First-principles data

Calculations on the reaction O-H* + SiH2I2 → O-SiH2I* + HI on amorphous SiO$_2$ surface with an OH density of 4.1 nm⁻² (lateral cell area 1.45 nm², under 10 Pa of gas) with transition-state theory on ωB97M-V//r2SCAN+rVV10 (remark: r2SCAN+rVV10 missed its lab check on sticking probabilities; one patch of a glass that a learned potential made; the slab has a lower form) yield a log10 of the site-normalized net reaction rate in s⁻¹ at 150 °C, with competing channels neglected of -4.4, a log10 of the site-normalized net reaction rate in s⁻¹ at 250 °C, with competing channels neglected of -3.8, a log10 of the site-normalized net reaction rate in s⁻¹ at 350 °C, with competing channels neglected of -3.4 and a log10 of the site-normalized net reaction rate in s⁻¹ at 450 °C, with competing channels neglected of -3.1.